Computed values

Calculations on CuRu2Ti3 in P4/mmm with r²SCAN yield an a-axis lattice constant of 3.064 angstrom, a c-axis lattice parameter of 9.181 angstrom, a density of 7.883 g cm⁻³, a mean distance to the closest neighbouring atom of 2.645 angstrom and a shortest interatomic distance d_min of 2.638 angstrom.

Calculations on GaMnV in I4mm with PBEsol yield an a-axis lattice constant of 2.962 angstrom, a c-axis lattice parameter of 8.428 angstrom, a density of 7.889 g cm⁻³, a mean distance to the closest neighbouring atom of 2.450 angstrom and a shortest interatomic distance d_min of 2.390 angstrom.

With HSE06, we obtain for oxygen-site hydrogen (site 2 of 5) in X1-LSO (on 1 of 20 sublattice sites) an a-axis lattice constant of 9.170 angstrom, a b of 6.575 angstrom, a c-axis lattice parameter of 6.678 angstrom, a mean distance between the dopant and the closest atom of 1.503 angstrom and a volumetric strain based on volume per atom of 0.869 %.

Calculations on Bi2La3Te in P-3m1 with r²SCAN yield an a-axis lattice constant of 4.675 angstrom and a c-axis lattice parameter of 11.43 angstrom.

Calculations on 1T-ZrTe2 in P-3m1 with r²SCAN+D3(BJ) yield an a-axis lattice constant of 3.986 angstrom and a c-axis lattice parameter of 6.720 angstrom. As measured, ZrTe2 (P-3m1) has a = 3.95, c = 6.63 Å (octahedral, metal-rich sample).

With r²SCAN, we obtain for aluminum-site palladium in Al2Ru in I4/mmm (10% Pd doping) an a-axis lattice constant of 3.092 angstrom, a c-axis lattice parameter of 8.686 angstrom, a mean distance between the dopant and its 14 nearest neighbours of 2.814 angstrom and a volumetric strain based on volume per atom of 0.985 %.

Calculations on GaNiFe2 in I4/mmm with PBEsol yield an a-axis lattice constant of 3.473 angstrom, a c-axis lattice parameter of 7.521 angstrom, a density of 8.788 g cm⁻³, a mean distance to the closest neighbouring atom of 2.456 angstrom and a shortest interatomic distance d_min of 2.456 angstrom.

Calculations on zinc-site antimony (site 2 of 2) in tarbuttite (HZn2PO5) (12.5% Sb doping) with r²SCAN yield an a-axis lattice constant of 5.690 angstrom, a b of 5.750 angstrom, a c-axis lattice parameter of 6.552 angstrom, a mean distance between the dopant and its 5 nearest neighbours of 2.390 angstrom and a volumetric strain based on volume per atom of 5.390 %.

Calculations on iron-site nickel in Fe4HfMg in F-43m (on 1 of 16 sublattice sites) with PBEsol yield an a-axis lattice constant of 6.796 angstrom, a mean distance between the dopant and its 6 nearest neighbours of 2.431 angstrom and a volumetric strain based on volume per atom of 0.407 %.

With r²SCAN, we obtain for arsenic-site carbon (site 1 of 3) in Al7P4As3 in Cm (on 1 of 6 sublattice sites) an a-axis lattice constant of 16.96 angstrom, a b of 3.843 angstrom, a c-axis lattice parameter of 9.517 angstrom, a mean distance between the dopant and its 4 nearest neighbours of 1.995 angstrom and a volumetric strain based on volume per atom of -4.533 %.

With HSE06, we obtain for Zn3Se2Te in Cc an a-axis lattice constant of 7.162 angstrom, a b of 12.41 angstrom, a c-axis lattice parameter of 7.159 angstrom, a density of 5.332 g cm⁻³, a mean distance to the closest neighbouring atom of 2.499 angstrom and a β (conventional cell) of 109.4 °.

Calculations on tellurium-site arsenic (next to 3 In) in In5AgTe8 in P-42m (on 1 of 16 sublattice sites) with r²SCAN yield an a-axis lattice constant of 6.201 angstrom, a c-axis lattice parameter of 12.86 angstrom, a mean distance between the dopant and its 3 nearest neighbours of 2.625 angstrom and a volumetric strain based on volume per atom of -1.929 %.